gallium-doped SiGe (F-43m) with a dopant concentration of 8.7×10²⁰ atoms/cm³ (3.7% of the silicon replaced) (periodically doped ordered alloy, neutral impurities, r2SCAN cell parameters from before doping, excluding SOC) was studied in LAK on r2SCAN geometries (remark: not checked against measurements), where its Fermi level below the valence band edge equals 0.318 eV and its Fermi level below the conduction band edge equals 1.333 eV.

Within r2SCAN on r2SCAN+rVV10 geometries, 2H-WSe2 (P63/mmc) with As on 1% of the Se sites (3.2×10²⁰ cm⁻³) (bulk layered crystal, periodic array of neutral dopants, at the undoped r2SCAN+rVV10 lattice, no spin-orbit coupling) (remark: not checked against measurements; the sampled k-points may miss some valleys) is found to have a Fermi level below the valence band edge of 0.177 eV and a Fermi level below the conduction band edge of 1.284 eV.

Within LAK on r2SCAN geometries, B-doped Ge (Fd-3m, 2.0×10²⁰ cm⁻³, 0.463 at.% substitutional B) (periodic neutral impurities, r2SCAN lattice of the undoped host, spin-orbit coupling neglected, conduction band minimum taken at the L point) (remark: not checked against measurements) is found to have a Fermi level below the valence band edge (undoped host with as many holes in rigid bands) of 0.150 eV and a density of states at the Fermi level (undoped host with as many holes in rigid bands) of 2.1e+21 per eV per cm³.

Within r2SCAN, Si3Ge (P-4m2) at a substitutional Al doping level of 1.5×10²¹/cm³ (12.5% of Ge positions) (periodically doped ordered alloy, neutral impurities, r2SCAN cell parameters from before doping, excluding SOC) (remark: not checked against measurements) is found to have a Fermi level below the valence band edge (undoped host with as many holes in rigid bands) of 0.430 eV and a density of states at the Fermi level (undoped host with as many holes in rigid bands) of 5.9e+21 per eV per cm³.